DFT results

TiO2 (P3221), +1.2% biaxial strain in the (11-20) plane by GFN1-xTB (tight binding) => harmonic mean of the directional hole effective masses 2.665 m_0, strain energy 1.259 meV per atom, mean in-plane stress (negative in compression) 0.990 GPa; vs experiment: unstrained TiO2 (anatase, I41/amd): hole mass 0.8 m_e (298 K)